With DFT-r2SCAN, we obtain for the F-doped (11$\bar{2}$1)[1$\bar{1}$00] symmetric tilt grain boundary in hcp Ru (substituting for Ru, 4.77 solute atoms per nm²) (remark: the solute changed the boundary's structure) a shortest F–Ru interatomic distance of 2.19 angstrom, a net Bader charge of the F solute atom of -0.71 e and a GB expansion along the plane normal, referenced to the clean GB of -0.09 angstrom.